rhombohedral B5P3AsSb (space group R3m); GFN1-xTB (tight binding); polycrystalline shear modulus in the Voigt-Reuss-Hill approximation 119.3 GPa; VRH-averaged elastic modulus E 284.5 GPa; Poisson's ratio from the Hill-averaged bulk and shear moduli 0.192; empirically predicted hardness HV 18.02 GPa; polycrystalline longitudinal sound velocity 8.465 km/s; isotropic aggregate VS 5.225 km/s
rhombohedral LiInAsCl (space group R3m); MACE-MPA-0 (machine-learned potential); polycrystalline shear modulus in the Voigt-Reuss-Hill approximation 14.52 GPa; VRH-averaged elastic modulus E 36.99 GPa; C11 58.06 GPa; C12 22.05 GPa; C13 10.06 GPa; C33 48.04 GPa
trigonal Cd2ZnSe3 (space group P3m1); LDA; polycrystalline shear modulus in the Voigt-Reuss-Hill approximation 19.57 GPa; VRH-averaged elastic modulus E 52.92 GPa; C11 88.55 GPa; C12 44.49 GPa; C13 42.12 GPa
orthorhombic Hf4SiC (space group Imma); PET-OMAD-S (machine-learned potential); polycrystalline shear modulus in the Voigt-Reuss-Hill approximation 34.81 GPa; VRH-averaged elastic modulus E 93.52 GPa; Poisson's ratio from the Hill-averaged bulk and shear moduli 0.343; polycrystalline longitudinal sound velocity 3.614 km/s; isotropic aggregate VS 1.765 km/s; elastic-constant Debye temperature TD 222.5 K
monoclinic In3As2Sb (space group P2/m); PET-MAD-S 1.6 (machine-learned potential); polycrystalline shear modulus in the Voigt-Reuss-Hill approximation 30.01 GPa; VRH-averaged elastic modulus E 76.98 GPa; Poisson's ratio from the Hill-averaged bulk and shear moduli 0.282; polycrystalline longitudinal sound velocity 3.789 km/s; isotropic aggregate VS 2.087 km/s; elastic-constant Debye temperature TD 237.7 K
cubic Li3In (space group Fm-3m); PET-OMat-S (machine-learned potential); polycrystalline shear modulus in the Voigt-Reuss-Hill approximation 14.26 GPa; VRH-averaged elastic modulus E 35.79 GPa; C11 33.03 GPa; C12 20.04 GPa; C44 23.96 GPa; Poisson's ratio from the Hill-averaged bulk and shear moduli 0.255
monoclinic PdSeS (space group P21/c); rVV10; polycrystalline shear modulus in the Voigt-Reuss-Hill approximation 20.30 GPa; VRH-averaged elastic modulus E 52.75 GPa; Poisson's ratio from the Hill-averaged bulk and shear moduli 0.299; polycrystalline longitudinal sound velocity 3.541 km/s; isotropic aggregate VS 1.895 km/s; elastic-constant Debye temperature TD 227.3 K
trigonal Ga2PAs (space group P3m1); GFN1-xTB (tight binding); polycrystalline shear modulus in the Voigt-Reuss-Hill approximation 32.41 GPa; VRH-averaged elastic modulus E 82.94 GPa; C11 111.9 GPa; C12 43.40 GPa; C13 34.11 GPa; C33 117.5 GPa
orthorhombic MnFeNi2 (space group Pmmm); MEAM (force field); polycrystalline shear modulus in the Voigt-Reuss-Hill approximation 69.28 GPa; VRH-averaged elastic modulus E 183.4 GPa; Poisson's ratio from the Hill-averaged bulk and shear moduli 0.324; polycrystalline longitudinal sound velocity 5.705 km/s; isotropic aggregate VS 2.913 km/s; elastic-constant Debye temperature TD 429.2 K
trigonal Lu2ScIn9 (space group P-3m1); PET-OMAD-S (machine-learned potential); polycrystalline shear modulus in the Voigt-Reuss-Hill approximation 22.93 GPa; VRH-averaged elastic modulus E 61.26 GPa; C11 95.87 GPa; C12 48.35 GPa; C13 43.23 GPa; C33 99.04 GPa
tetragonal ZrRuNiSi2 (space group I-4m2); MACE-MPA-0 (machine-learned potential); polycrystalline shear modulus in the Voigt-Reuss-Hill approximation 83.29 GPa; VRH-averaged elastic modulus E 218.9 GPa; C11 273.4 GPa; C12 128.9 GPa; C13 164.1 GPa; C33 323.6 GPa
trigonal Al2NP (space group P3m1); PET-OMat-S (machine-learned potential); polycrystalline shear modulus in the Voigt-Reuss-Hill approximation 58.82 GPa; VRH-averaged elastic modulus E 150.3 GPa; C11 182.9 GPa; C12 60.47 GPa; C13 75.64 GPa; C33 238.1 GPa